Formula & Symmetry & System & Method & Surface energy σ [J/m^2] \\
\hline
pyroxene-type BiGaO$_{3}$ & - & (012) slab & r2SCAN meta-GGA & 0.7 \\
NiMn$_{2}$S$_{4}$ & Imma & (001) slab & r2SCAN meta-GGA & 0.6 \\